Crystal; Symmetry; Method; Result
VTiZrN3; #156; r²SCAN; DOS within ~0.4 eV of E_F 0.553 states/eV per atom
Ni2PdCu3Fe6; #123; HSE; calculated E_g 0.00 eV